{"compound": "ScHf5N5 (scandium hafnium nitride)", "space_group": "C2/m, No. 12", "system": "Ta in dilute solid solution", "method": "DFT-r2SCAN", "solution enthalpy ΔH_sol of tantalum [eV]": 0.42, "tantalum solution energy E_sol at saturation [eV]": 0.42, "misfit volume of Ta [Å^3]": -3.1}
{"compound": "Zn4O3S", "space_group": "I-42m, No. 121", "method": "r2SCAN+rVV10", "atomic volume [Å³/atom]": 13.3}
{"compound": "CaGaP (calcium gallium phosphide)", "space_group": "Pnma, No. 62", "system": "(011) slab", "method": "DFT-r2SCAN", "surface energy [J/m^2]": 0.82}
{"compound": "Zr5Sb3O", "space_group": "P6_3/mcm, No. 193", "method": "DFT-r2SCAN", "modulus of rigidity [GPa]": 56, "E-modulus [GPa]": 147}
{"compound": "NaAlP2S6", "space_group": "Fdd2", "method": "an optimally tuned hybrid (PBE-based)", "theoretical direct–fundamental bandgap difference (optimally tuned hybrid functional) [eV]": 0.07, "tuned short-range Fock exchange fraction α [%]": 32.4, "spatial spread of the Wannier orbital on which the hybrid functional is tuned [Å²]": 3.75}
{"compound": "Sr2CuSn3", "space_group": "Cm", "method": "DFT-r2SCAN", "formation energy per atom [eV/atom]": -0.48}
{"compound": "Pa-Sc-Ru compound PaSc3Ru3", "space_group": "I4mm, No. 107", "method": "DFT-r2SCAN", "theoretical density [g/cm3]": 8.39, "energy relative to competing phases [meV/atom]": 114, "cohesive energy (E_coh) [eV/atom]": 5.84, "density of states at the Fermi level [per eV per atom]": 0.61}
{"compound": "BiScO4 (bismuth scandium oxide)", "space_group": "P2/c, No. 13", "method": "DFT-HSE06", "theoretical direct band gap [eV]": 2.61, "theoretical energy gap including spin-orbit interaction [eV]": 2.63}